Calculated properties

| Formula | Symmetry | Case | Theory | Mean separation ⟨d⟩ between vanadium and its 6 closest neighbors [angstrom] |
|---|---|---|---|---|
| NbVTaCN2 | Amm2, No. 38 | 1 + 1 superlattice | r2SCAN | 2.079 |